First-principles data

Ti2GeSi3 (C2, no. 5) was studied in PBE, where its formation energy equals -0.50 eV per atom.
Within SCAN, Hf2MoWO10 (Cm, no. 8) (remark: doubtful: it includes the strain energy of another functional's geometry) is found to have a formation energy of -2.79 eV per atom.
Within SevenNet-0+D3(BJ) (machine-learned potential), LaY2NbO7 (Cmcm, no. 63) is found to have a formation energy of -3.40 eV per atom.
InGa2Al3As2P4 (P1, no. 1) was studied in PW91 (remark: doubtful: it includes the strain energy of another functional's geometry), where its formation energy equals -0.47 eV per atom.
GaAlN2 (P3m1) was studied in PBEsol, where its formation energy equals -1.05 eV per atom.
Sr2TiSnO6 (P4/mmm, no. 123) was studied in BLYP, where its formation energy equals -2.79 eV per atom.
Cd3HgSe4 (Pc, no. 7) was studied in PW91 (remark: doubtful: it includes the strain energy of another functional's geometry), where its formation energy equals -0.53 eV per atom.
In experiments on CTa2 (P-3m1), the formation enthalpy is -197.5 kJ/mol (298 K). Within r2SCAN, α-CTa2 (remark: doubtful: it includes the strain energy of another functional's geometry) is found to have a formation energy of -0.72 eV per atom.